compound	symmetry	theory	result
Pd8GaGe2	C2/m, #12	r2SCAN	Bader volume averaged over Pd sites 16.2 Å3; Bader volume averaged over Ga sites 11.8 Å3; Bader volume averaged over Ge sites 12.2 Å3
Cs2LiAlSb2	Ibam, #72	r2SCAN+rVV10	formation energy from the elements -0.67 eV atom⁻¹